r2SCAN+rVV10 gives Cl_O at a singly Al-coordinated O dangling-bond site near the amorphous Al2O3/1L-WSe2 interface (1.2 Å deep in a-Al2O3, measured from interface 2) (remark: one site in one model; shallow levels aren't counted; includes a wider rearrangement of the stack) a stable charge state across the band gap of monolayer WSe2 of 0.00 e.